Relaxed structures from a DFT study of interstitial H near the interface of Al2O3 on cation-terminated In0.5Ga0.5As(001)

They can include metastable forms and reference structures, such as a clean host or a free molecule. Learned potentials proposed many of the starting structures, and made any amorphous part.

A periodic cell (Al58As48Ga28H3In28O98, net moment 1 μB), relaxed in HSE06:
263
Lattice="11.849 0 0 0 11.7451 0 0.4268 0.5867 31.418" pbc="T T T"
In 6.522 5.634 0.035
In 0.493 0.106 0.076
Ga 9.094 3.135 0.084
O 7.878 10.589 0.124
Ga 2.672 3.309 0.239
In 11.427 6.61 0.276
In 6.149 0.055 0.461
Ga 2.927 9.17 0.848
Ga 8.975 9.272 0.841
As 4.4 4.735 1.518
As 7.654 1.813 1.653
As 10.266 4.709 1.653
As 7.536 7.467 1.749
As 1.689 1.675 1.828
As 1.551 7.476 1.822
As 10.559 10.777 1.875
As 4.441 10.628 2.008
In 0.056 3.224 3.12
In 5.939 3.269 3.079
Ga 9.033 0.372 3.215
Ga 3.114 6.087 3.179
Ga 8.897 6.077 3.24
In 6.011 8.964 3.289
In 0.092 9.121 3.312
Ga 3.02 0.351 3.392
As 1.696 4.643 4.621
As 7.644 10.549 4.614
As 4.475 1.806 4.71
As 10.322 1.844 4.707
As 7.526 4.638 4.686
As 4.345 7.593 4.725
As 10.309 7.582 4.663
As 1.689 10.555 4.785
In 6.047 0.253 6.119
Ga 3.047 3.226 6.148
In 0.104 6.136 6.097
Ga 8.967 9.085 6.122
In 11.897 0.318 6.158
Ga 8.931 3.237 6.175
In 5.984 6.141 6.166
Ga 3.032 9.085 6.218
As 7.59 1.74 7.626
As 1.673 1.768 7.616
As 4.392 4.68 7.633
As 10.336 4.705 7.593
As 1.644 7.605 7.628
As 7.584 7.643 7.602
As 4.428 10.568 7.615
As 10.314 10.557 7.602
Ga 3.041 0.286 9.067
Ga 8.96 0.277 9.082
In 5.997 3.214 9.095
In 11.915 3.233 9.08
Ga 3.02 6.144 9.078
Ga 8.973 6.176 9.05
In 5.989 9.093 9.095
In 11.89 9.084 9.08
As 10.327 1.756 10.54
As 7.612 4.716 10.52
As 4.392 7.594 10.535
As 1.644 10.566 10.514
As 7.583 10.565 10.548
As 4.399 1.746 10.551
As 1.644 4.711 10.557
As 10.319 7.607 10.568
Ga 2.982 9.055 11.947
In 6.032 0.321 12.029
In 11.921 0.29 12.012
Ga 3.017 3.227 11.983
Ga 8.979 3.26 11.991
In 6.016 6.16 12.013
Ga 8.922 9.072 12.002
In 11.92 6.162 12.072
As 4.372 10.519 13.343
As 4.42 4.664 13.441
As 10.271 10.566 13.423
As 1.641 1.802 13.462
As 7.609 1.849 13.475
As 10.348 4.662 13.539
As 7.571 7.627 13.524
As 1.646 7.667 13.532
Ga 3.049 12.003 14.763
Ga 8.973 0.337 14.882
Ga 3.056 6.116 14.889
In 5.931 9.159 14.907
In 5.953 3.224 14.997
Ga 8.958 6.131 14.978
In 11.771 9.094 14.955
In 11.936 3.211 15.076
As 1.58 10.685 16.229
As 4.512 1.471 16.325
As 7.392 10.834 16.285
As 1.813 4.67 16.434
As 4.429 7.579 16.384
As 10.386 1.592 16.498
As 7.644 4.578 16.497
As 10.264 7.607 16.504
Ga 2.752 8.974 17.486
Ga 8.692 9.201 17.459
Ga 3.085 2.887 17.617
In 6.41 6.492 17.726
In 0.456 0.487 18.042
Ga 8.875 2.826 17.989
In 11.983 6.048 18.012
O 1.469 7.786 18.194
In 6.067 0.398 18.289
O 7.357 8.195 18.367
O 1.647 2.142 18.619
O 7.851 1.501 18.922
O 4.346 3.327 18.97
H 9.617 3.74 19.012
O 2.745 9.912 19.113
O 8.734 10.176 19.141
O 4.319 0.679 19.611
H 2.459 5.41 19.551
O 3.338 5.894 19.657
Al 1.186 8.612 19.701
Al 7.204 9.316 19.741
O 5.699 10.24 19.66
O 1.038 4.717 19.834
Al 4.708 4.77 19.838
O 6.024 5.926 19.762
O 11.424 9.319 19.848
O 11.67 11.769 19.951
Al 1.246 2.987 20.113
Al 3.983 10.74 20.1
Al 10.194 10.668 20.121
Al 4.422 2.205 20.607
Al 8.061 1.479 20.738
O 12.017 7.139 20.65
O 11.537 2.555 20.809
O 6.324 2.199 20.901
O 2.399 8.326 20.991
O 9.629 0.54 21.11
O 2.691 2.931 21.145
Al 3.195 6.844 21.164
O 7.251 8.236 21.185
Al 0.567 5.592 21.277
O 4.85 4.024 21.419
Al 6.289 6.73 21.361
Al 11.012 8.436 21.424
O 8.621 3.112 21.492
O 9.602 9.661 21.497
Al 11.47 0.868 21.609
O 3.221 10.652 21.801
Al 10.353 3.319 21.927
Al 6.795 3.668 21.925
O 7.407 11.919 21.908
O 4.672 6.933 22.028
O 2.224 5.681 22.092
O 4.378 1.197 22.198
O 11.014 4.966 22.172
O 7.028 5.436 22.324
O 1.294 0.952 22.381
Al 3.142 4.069 22.502
O 9.91 7.439 22.47
Al 8.5 8.6 22.516
O 0.398 9.134 22.536
Al 2.214 9.295 22.477
Al 6.057 1.069 22.619
Al 9.048 11.468 22.783
Al 2.922 12.135 22.816
O 10.924 11.485 23.038
O 11.06 2.37 23.249
O 6.595 2.679 23.362
Al 10.337 6.06 23.461
O 1.65 3.76 23.629
O 2.93 8.114 23.639
O 4.218 4.762 23.741
O 8.565 9.978 23.707
Al 1.076 2.076 23.788
O 7.62 7.689 23.828
Al 11.876 10.288 23.844
O 8.902 1.153 23.936
Al 3.82 6.558 23.89
Al 7.378 5.975 24.014
O 1.859 10.362 24.09
O 9.033 5.176 24.218
O 2.843 1.32 24.353
O 11.796 6.378 24.425
O 6.241 12.192 24.38
Al 7.407 1.755 24.597
Al 1.212 5.117 24.742
O 5.287 6.814 24.802
Al 10.354 1.682 24.892
Al 8.195 8.942 25.115
Al 2.444 8.997 25.102
O 12.129 1.445 25.222
O 6.873 4.806 25.229
O 11.067 9.576 25.235
Al 5.115 4.688 25.274
O 2.652 5.953 25.272
O 6.384 9.547 25.42
O 9.504 7.575 25.547
Al 8.597 4.144 25.711
Al 11.438 7.791 25.702
O 10.288 3.363 25.786
Al 3.739 1.492 25.883
Al 5.424 8.17 25.938
Al 6.124 11.235 25.869
O 7.889 2.525 26.047
O 4.681 3.052 25.979
O 1.282 8.323 26.206
O 3.756 8.783 26.23
O 9.787 0.509 26.282
O 1.064 4.319 26.32
O 4.623 11.838 26.538
O 8.63 9.705 26.699
Al 10.318 10.518 26.698
Al 0.778 1.059 26.834
O 4.564 5.37 26.925
Al 2.651 5.115 27.033
O 11.174 6.587 27.047
O 2.431 1.505 27.114
Al 11.453 3.671 27.101
Al 9.41 6.668 27.055
O 6.613 7.478 27.104
O 12.134 11.188 27.062
O 8.762 5.058 27.249
O 6.989 12.068 27.217
Al 8.501 1.299 27.376
Al 2.631 8.108 27.599
Al 4.883 3.677 27.748
O 11.589 2.073 27.87
O 1.95 6.466 27.987
Al 7.666 8.845 28.04
Al 5.632 6.342 28.143
O 3.13 3.819 28.211
O 10.857 9.465 28.207
Al 12.138 6.217 28.447
O 4.201 7.574 28.397
O 6.096 9.709 28.447
Al 5.449 12.136 28.357
O 4.937 2.111 28.484
O 8.796 2.69 28.522
O 6.295 4.628 28.475
O 8.899 7.474 28.47
Al 0.4 10.421 28.612
Al 8.035 4.24 28.719
O 11.775 4.506 28.688
O 1.993 9.536 28.682
Al 3.106 1.964 28.757
O 9.268 12.08 28.837
O 3.743 11.911 29.131
Al 10.625 1.39 29.237
Al 5.222 8.571 29.429
Al 10.025 8.487 29.456
O 8.478 9.522 29.508
O 11.472 7.2 29.678
O 11.794 11.766 29.723
O 6.194 7.114 29.763
Al 3.058 10.485 29.754
Al 8.094 11.174 29.781
O 6.539 12.041 29.835
O 1.738 2.131 29.91
Al 0.657 3.536 30.021
O 8.329 4.761 30.438
O 10.905 2.68 30.556
O 4.2 9.385 30.576
H 4.143 3.245 30.686
O 1.505 4.645 31.066
O 10.46 8.799 31.183
O 2.17 10.79 31.236

A periodic cell (Al58As48Ga28H3In28O98, net moment 1 μB), relaxed in HSE06:
263
Lattice="11.849 0 0 0 11.7451 0 0.4268 0.5867 31.418" pbc="T T T"
In 6.5 5.647 0.03
In 0.489 0.113 0.079
Ga 9.077 3.143 0.083
O 7.862 10.596 0.135
Ga 2.663 3.312 0.243
In 11.413 6.613 0.278
In 6.134 0.06 0.472
Ga 2.912 9.168 0.844
Ga 8.96 9.276 0.846
As 4.394 4.731 1.526
As 7.649 1.812 1.66
As 10.258 4.707 1.657
As 1.687 1.671 1.835
As 1.543 7.471 1.824
As 7.527 7.464 1.755
As 10.554 10.772 1.878
As 4.431 10.618 2.012
In 0.048 3.216 3.121
In 5.934 3.264 3.086
Ga 9.029 0.364 3.22
Ga 3.106 6.08 3.184
Ga 8.89 6.07 3.244
In 6.003 8.957 3.294
In 0.085 9.113 3.316
Ga 3.014 0.339 3.399
As 1.693 4.627 4.627
As 7.643 10.534 4.62
As 4.476 1.79 4.717
As 10.323 1.83 4.714
As 7.527 4.624 4.696
As 4.345 7.579 4.733
As 10.309 7.566 4.672
As 1.688 10.538 4.794
In 6.046 0.234 6.128
In 0.102 6.114 6.108
Ga 8.966 9.066 6.129
In 11.896 0.3 6.165
Ga 3.046 3.208 6.154
Ga 8.932 3.218 6.183
In 5.982 6.125 6.174
Ga 3.033 9.065 6.227
As 1.677 1.743 7.624
As 7.597 1.714 7.636
As 4.397 4.656 7.642
As 10.34 4.676 7.611
As 1.655 7.574 7.637
As 7.588 7.619 7.613
As 4.435 10.542 7.628
As 10.317 10.533 7.611
Ga 8.964 0.247 9.095
Ga 3.047 0.26 9.076
In 6.002 3.187 9.1
In 11.918 3.198 9.096
Ga 3.029 6.113 9.094
Ga 8.973 6.147 9.063
In 5.996 9.064 9.112
In 11.896 9.051 9.08
As 7.612 4.683 10.535
As 1.655 10.526 10.515
As 4.412 1.715 10.56
As 10.336 1.713 10.563
As 1.656 4.671 10.57
As 4.409 7.556 10.557
As 10.334 7.571 10.572
As 7.595 10.53 10.569
In 11.927 0.225 12.024
In 6.038 0.287 12.043
Ga 3.031 3.188 11.998
Ga 8.981 3.224 12.003
In 6.026 6.118 12.05
Ga 2.994 9.024 11.955
Ga 8.943 9.03 12.012
In 11.926 6.118 12.079
As 4.383 10.479 13.359
As 1.67 1.724 13.458
As 7.619 1.811 13.491
As 4.414 4.626 13.478
As 10.359 4.617 13.547
As 1.651 7.631 13.533
As 7.617 7.576 13.542
As 10.297 10.496 13.461
Ga 3.063 11.946 14.804
Ga 8.987 0.287 14.886
Ga 3.049 6.106 14.909
In 5.972 9.118 14.89
In 11.955 3.128 15.033
In 5.955 3.175 15.021
Ga 8.999 6.086 15.02
In 11.79 9.008 15.006
As 1.587 10.609 16.275
As 7.412 10.792 16.284
As 4.513 1.434 16.358
As 1.792 4.608 16.421
As 4.484 7.537 16.371
As 10.407 1.54 16.5
As 7.649 4.549 16.509
As 10.325 7.509 16.607
Ga 2.97 9.063 17.522
Ga 8.718 9.151 17.454
Ga 3.074 2.867 17.64
In 6.434 6.461 17.777
Ga 8.883 2.807 17.962
In 11.607 5.356 17.999
In 0.465 0.43 18.066
In 6.114 0.396 18.308
O 1.703 7.667 18.264
O 7.371 8.186 18.391
O 1.614 2.113 18.62
H 2.346 6.956 18.56
O 7.869 1.521 18.935
H 9.726 3.747 18.918
O 4.312 3.383 18.951
O 3.14 9.992 19.029
O 8.768 10.174 19.098
O 3.413 6.122 19.529
O 4.394 0.757 19.628
Al 0.968 8.318 19.742
O 5.874 10.375 19.736
O 0.758 4.628 19.81
Al 4.59 4.881 19.785
O 6.086 5.859 19.779
O 11.352 9.235 19.795
Al 7.274 9.321 19.762
O 11.678 11.694 19.978
Al 1.192 2.951 20.114
Al 10.176 10.648 20.116
Al 4.141 10.824 20.151
Al 4.422 2.294 20.589
O 11.892 7.07 20.669
Al 8.051 1.512 20.754
O 11.496 2.487 20.83
O 6.321 2.27 20.906
O 2.295 8.35 20.915
O 9.604 0.518 21.104
O 2.639 2.95 21.119
Al 3.179 6.873 21.056
O 7.228 8.23 21.198
Al 0.537 5.535 21.274
Al 6.249 6.728 21.348
O 4.774 4.081 21.374
O 8.623 3.136 21.492
Al 10.929 8.42 21.454
O 9.552 9.63 21.468
Al 11.457 0.825 21.612
O 3.257 10.666 21.803
Al 10.347 3.304 21.95
Al 6.783 3.723 21.915
O 7.387 11.988 21.942
O 2.2 5.689 21.999
O 4.627 6.974 22.011
O 4.353 1.258 22.192
O 10.988 4.953 22.21
O 1.275 0.946 22.39
O 6.987 5.471 22.357
Al 2.18 9.315 22.418
Al 3.123 4.106 22.451
O 9.859 7.436 22.507
Al 8.452 8.606 22.538
O 0.349 9.143 22.503
Al 6.028 1.139 22.626
Al 9.012 11.515 22.805
Al 2.917 12.155 22.808
O 10.889 11.485 23.037
O 11.05 2.388 23.285
O 6.582 2.738 23.365
Al 10.303 6.053 23.486
O 1.636 3.785 23.606
O 2.888 8.124 23.585
O 4.196 4.788 23.711
O 8.546 10.006 23.702
Al 1.062 2.093 23.788
Al 3.826 6.591 23.826
Al 11.851 10.288 23.833
O 7.595 7.726 23.867
O 8.888 1.193 23.955
Al 7.309 6.017 24.053
O 1.825 10.361 24.055
O 8.981 5.21 24.251
O 6.211 0.504 24.39
O 2.825 1.322 24.357
O 11.773 6.391 24.429
Al 7.387 1.805 24.6
Al 1.206 5.138 24.73
O 5.287 6.842 24.763
Al 10.343 1.72 24.917
Al 2.421 8.993 25.059
Al 8.186 8.977 25.127
O 12.121 1.477 25.238
O 2.647 5.979 25.247
O 11.048 9.596 25.234
Al 5.068 4.696 25.257
O 6.827 4.824 25.256
O 6.372 9.588 25.424
O 9.494 7.606 25.563
Al 8.564 4.175 25.729
Al 11.419 7.806 25.703
O 10.265 3.396 25.806
Al 3.717 1.504 25.885
Al 5.415 8.197 25.911
Al 6.108 11.274 25.871
O 4.643 3.07 25.974
O 7.867 2.552 26.06
O 1.266 8.341 26.188
O 3.74 8.793 26.187
O 9.775 0.538 26.295
O 1.058 4.342 26.311
O 4.607 11.859 26.55
O 8.62 9.738 26.707
Al 10.31 10.543 26.702
Al 0.766 1.08 26.844
O 4.543 5.394 26.911
Al 2.639 5.14 27.022
O 2.419 1.521 27.126
Al 11.45 3.696 27.103
O 11.16 6.601 27.051
Al 9.396 6.689 27.063
O 6.599 7.506 27.089
O 12.117 11.209 27.064
O 6.974 12.093 27.227
O 8.733 5.087 27.265
Al 8.484 1.326 27.387
Al 2.621 8.134 27.571
Al 4.864 3.702 27.741
O 11.579 2.098 27.879
O 1.941 6.494 27.974
Al 7.657 8.873 28.044
Al 5.615 6.367 28.125
O 3.114 3.846 28.211
O 10.85 9.48 28.209
Al 12.133 6.24 28.446
O 4.191 7.607 28.374
Al 5.438 12.163 28.365
O 4.925 2.138 28.484
O 8.765 2.714 28.534
O 6.269 4.655 28.474
O 8.884 7.499 28.476
O 6.092 9.732 28.46
Al 0.394 10.436 28.609
Al 8.006 4.262 28.726
O 11.778 4.528 28.691
O 1.99 9.56 28.667
Al 3.097 1.988 28.762
O 9.258 12.105 28.85
O 3.736 11.935 29.146
Al 10.622 1.404 29.243
Al 5.209 8.588 29.423
Al 10.016 8.506 29.46
O 8.475 9.547 29.512
O 11.467 7.218 29.68
O 11.79 11.78 29.725
O 6.173 7.128 29.757
Al 3.049 10.502 29.751
Al 8.083 11.196 29.789
O 6.529 12.065 29.845
O 1.729 2.149 29.917
Al 0.647 3.553 30.025
O 8.306 4.775 30.448
O 10.894 2.697 30.558
O 4.186 9.395 30.573
H 4.131 3.251 30.688
O 1.495 4.654 31.08
O 10.445 8.802 31.19
O 2.156 10.791 31.234

A periodic cell (Al58As48Ga28H3In28O98, charge -1), relaxed in HSE06:
263
Lattice="11.849 0 0 0 11.7451 0 0.4268 0.5867 31.418" pbc="T T T"
In 6.5 5.655 0.031
In 0.499 0.118 0.086
Ga 9.076 3.145 0.075
O 7.859 10.598 0.135
Ga 2.666 3.321 0.247
In 11.413 6.62 0.276
In 6.135 0.068 0.474
Ga 2.918 9.175 0.849
Ga 8.96 9.282 0.846
As 4.397 4.742 1.527
As 7.651 1.822 1.659
As 10.258 4.713 1.653
As 1.692 1.682 1.839
As 1.543 7.479 1.823
As 7.528 7.472 1.756
As 10.555 10.781 1.874
As 4.433 10.628 2.017
In 0.051 3.231 3.125
In 5.939 3.277 3.09
Ga 9.033 0.376 3.221
Ga 3.109 6.091 3.188
Ga 8.894 6.08 3.245
In 6.008 8.969 3.3
In 0.088 9.126 3.317
Ga 3.018 0.351 3.406
As 1.698 4.641 4.628
As 7.648 10.549 4.62
As 4.481 1.804 4.718
As 10.328 1.842 4.713
As 7.532 4.639 4.696
As 4.348 7.59 4.732
As 10.312 7.58 4.67
As 1.689 10.551 4.795
In 6.053 0.25 6.135
In 0.109 6.134 6.111
Ga 8.971 9.083 6.134
In 11.901 0.316 6.174
Ga 3.053 3.223 6.161
Ga 8.94 3.235 6.186
In 5.988 6.14 6.181
Ga 3.037 9.079 6.231
As 7.604 1.734 7.634
As 1.683 1.761 7.626
As 4.403 4.671 7.644
As 10.348 4.696 7.604
As 1.659 7.594 7.639
As 7.593 7.638 7.613
As 4.439 10.557 7.623
As 10.322 10.55 7.613
Ga 3.053 0.274 9.081
Ga 8.973 0.273 9.103
In 6.013 3.206 9.112
In 11.928 3.225 9.101
Ga 3.035 6.13 9.102
Ga 8.985 6.169 9.066
In 5.999 9.084 9.119
In 11.901 9.073 9.092
As 7.631 4.704 10.532
As 1.658 10.55 10.52
As 4.42 1.728 10.556
As 10.342 1.748 10.559
As 1.665 4.693 10.574
As 4.413 7.575 10.556
As 10.341 7.59 10.576
As 7.599 10.555 10.562
In 11.939 0.272 12.029
Ga 3.046 3.204 12.006
Ga 8.999 3.258 12.024
In 6.042 6.139 12.047
Ga 2.987 9.031 11.966
Ga 8.949 9.062 12.015
In 6.046 0.307 12.054
In 11.936 6.14 12.099
As 4.382 10.498 13.349
As 10.302 10.545 13.438
As 1.672 1.765 13.471
As 7.627 1.836 13.49
As 4.444 4.638 13.461
As 1.661 7.644 13.55
As 7.626 7.6 13.53
As 10.373 4.647 13.572
Ga 3.069 11.972 14.801
Ga 8.989 0.31 14.895
Ga 3.043 6.057 14.921
In 5.965 9.124 14.879
In 5.97 3.199 15.036
Ga 9.044 6.165 15.049
In 11.758 9.033 14.993
In 12.005 3.207 15.093
As 1.595 10.617 16.25
As 4.482 7.537 16.35
As 7.388 10.808 16.265
As 4.505 1.459 16.356
As 10.412 1.574 16.503
As 7.688 4.563 16.503
As 1.774 4.713 16.52
As 10.365 7.569 16.635
Ga 8.707 9.159 17.406
Ga 2.967 9.062 17.51
Ga 3.054 2.915 17.614
In 6.428 6.453 17.758
In 0.473 0.432 18.044
Ga 8.8 2.73 17.98
In 11.243 5.061 18.066
O 1.688 7.706 18.225
In 6.063 0.35 18.287
H 2.26 6.928 18.444
O 7.362 8.181 18.358
O 1.627 2.097 18.624
O 7.804 1.408 18.936
O 4.312 3.356 18.956
O 3.149 9.989 19.015
H 9.465 3.561 19.125
O 8.765 10.149 19.085
O 3.43 6.098 19.52
O 4.387 0.729 19.641
Al 0.944 8.262 19.726
Al 7.273 9.297 19.738
O 5.864 10.339 19.742
O 0.793 4.587 19.844
Al 4.601 4.859 19.777
O 6.099 5.837 19.771
O 11.344 9.201 19.808
O 11.674 11.66 19.954
Al 1.21 2.926 20.126
Al 10.17 10.613 20.096
Al 4.137 10.797 20.155
Al 4.419 2.27 20.584
Al 8.038 1.473 20.744
O 11.89 7.044 20.697
O 11.503 2.449 20.841
O 6.317 2.244 20.917
O 2.283 8.328 20.899
Al 3.185 6.858 21.032
O 9.602 0.49 21.093
O 2.655 2.91 21.14
O 7.235 8.207 21.185
Al 0.553 5.505 21.272
Al 6.25 6.708 21.334
O 4.785 4.067 21.374
O 8.618 3.097 21.511
Al 10.928 8.4 21.459
O 9.55 9.616 21.473
Al 11.461 0.779 21.577
O 3.246 10.644 21.804
Al 10.349 3.274 21.948
Al 6.783 3.701 21.913
O 2.22 5.684 22.013
O 4.63 6.968 22.003
O 7.388 11.966 21.954
O 4.356 1.228 22.201
O 10.991 4.927 22.206
O 1.266 0.921 22.392
Al 3.134 4.09 22.446
O 6.994 5.454 22.35
Al 2.171 9.292 22.403
O 9.851 7.419 22.514
Al 8.446 8.591 22.53
O 0.344 9.125 22.514
Al 6.029 1.126 22.624
Al 9.015 11.495 22.796
Al 2.912 12.137 22.809
O 10.891 11.474 23.029
O 11.046 2.402 23.313
O 6.58 2.727 23.37
Al 10.312 6.026 23.469
O 1.637 3.771 23.604
O 2.882 8.114 23.582
O 4.198 4.777 23.708
O 8.544 9.989 23.701
Al 1.047 2.083 23.777
Al 3.816 6.577 23.795
Al 11.852 10.282 23.831
O 7.581 7.713 23.867
O 8.894 1.169 23.961
Al 7.332 5.996 24.036
O 1.822 10.352 24.058
O 8.991 5.196 24.254
O 6.214 0.494 24.397
O 2.821 1.312 24.357
O 11.768 6.377 24.43
Al 7.394 1.791 24.592
Al 1.204 5.122 24.722
O 5.257 6.827 24.77
Al 10.341 1.716 24.92
Al 2.416 8.982 25.053
Al 8.179 8.967 25.123
O 12.119 1.467 25.239
O 2.642 5.963 25.246
O 11.045 9.592 25.235
Al 5.064 4.723 25.256
O 6.828 4.832 25.258
O 6.365 9.582 25.427
O 9.484 7.605 25.568
Al 8.559 4.169 25.735
Al 11.412 7.796 25.695
O 10.257 3.388 25.826
Al 3.719 1.51 25.877
Al 5.405 8.188 25.901
Al 6.11 11.27 25.876
O 4.635 3.084 25.976
O 7.863 2.545 26.054
O 1.261 8.333 26.187
O 3.732 8.789 26.19
O 9.775 0.536 26.309
O 1.051 4.335 26.311
O 4.611 11.868 26.556
O 8.613 9.736 26.704
Al 10.306 10.538 26.696
Al 0.77 1.074 26.84
O 4.534 5.402 26.921
Al 2.631 5.138 27.013
O 2.42 1.52 27.124
Al 11.45 3.688 27.108
O 11.151 6.6 27.052
Al 9.387 6.689 27.064
O 6.584 7.509 27.094
O 12.12 11.205 27.066
O 6.977 12.087 27.238
O 8.72 5.09 27.267
Al 8.481 1.332 27.392
Al 2.616 8.131 27.569
Al 4.855 3.707 27.739
O 11.585 2.091 27.886
O 1.935 6.491 27.973
Al 7.649 8.876 28.04
Al 5.602 6.373 28.131
O 3.104 3.846 28.211
O 10.845 9.482 28.209
Al 12.127 6.239 28.443
O 4.18 7.611 28.387
Al 5.435 12.169 28.364
O 4.921 2.144 28.487
O 8.727 2.721 28.535
O 6.254 4.664 28.485
O 8.876 7.501 28.477
O 6.087 9.737 28.464
Al 0.395 10.429 28.607
Al 7.99 4.271 28.728
O 11.774 4.526 28.694
O 1.988 9.557 28.672
Al 3.094 1.989 28.758
O 9.261 12.118 28.866
O 3.733 11.937 29.146
Al 10.646 1.384 29.252
Al 5.205 8.594 29.426
Al 10.009 8.509 29.457
O 8.471 9.554 29.507
O 11.463 7.219 29.679
O 11.802 11.768 29.732
O 6.169 7.135 29.762
Al 3.048 10.504 29.752
Al 8.079 11.202 29.788
O 6.524 12.069 29.849
O 1.729 2.147 29.92
Al 0.65 3.554 30.024
O 8.304 4.785 30.448
O 10.897 2.693 30.556
O 4.187 9.402 30.578
H 4.132 3.263 30.687
O 1.496 4.656 31.08
O 10.443 8.808 31.187
O 2.161 10.796 31.239
